Computed values

Within DFT (PBEsol), Mn27Co2 [Cm] (two solute atoms near each other) is found to have an electronic density of states near the Fermi level (within about 0.4 eV) of 1.282 states/eV per atom, a DOS spin polarization near EF of 3.83 %, a total spin magnetic moment of the cell of 5.192 μB, a largest on-site spin moment of 1.713 μB and a pair interaction energy E_int (negative values indicate attraction) of -0.298 eV. A substitutional Fe impurity at the vanadium site in L12 VRh3 (doped with 12.5% iron) was studied in LDA+SOC, where its electronic density of states near the Fermi level (within about 0.4 eV) equals 0.835 states/eV per atom, its total spin magnetic moment of the cell equals 4.006 μB, its largest on-site spin moment equals 2.947 μB and its max. abs. orbital moment on a single atom equals 0.064 μB. Within r2SCAN meta-GGA, Pt substituting for Ir in Ir3Sn7 [Im-3m] (1 in 12) is found to have an electronic density of states near the Fermi level (within about 0.4 eV) of 0.301 states/eV per atom. Within HSE06 hybrid DFT, a substitutional Zr impurity at the Ti site in TiRhPdCu [Pmmm] (substituted fraction x = 1/8) is found to have an electronic density of states near the Fermi level (within about 0.4 eV) of 0.237 states/eV per atom. Within HISS, Y5Ge3 [P6_3/mcm] is found to have an electronic density of states near the Fermi level (within about 0.4 eV) of 0.392 states/eV per atom. Within r2SCAN meta-GGA, VPt14Zn [P4/mmm] is found to have an electronic density of states near the Fermi level (within about 0.4 eV) of 1.048 states/eV per atom. Within vdW-DF3-opt1, a substitutional S impurity at the O site (site 1 of 2) in Ir2CuO6 [P4_2/mnm] (substituted fraction x = 1/24) is found to have an electronic density of states near the Fermi level (within about 0.4 eV) of 0.663 states/eV per atom. Ni6Cu3Sn2Sb [P-3m1] was studied in r2SCAN meta-GGA, where its electronic density of states near the Fermi level (within about 0.4 eV) equals 0.519 states/eV per atom.